Cl impurity at the Σ5 (310)[001] symmetric tilt grain boundary in face-centered cubic Cu, Γ = 1/0.81 atoms/nm²
functional: r²SCAN
remark: this method missed its lab check
segregation energy from a substitutional site in bulk Cu (negative if bound) (most stable site): -1.25 eV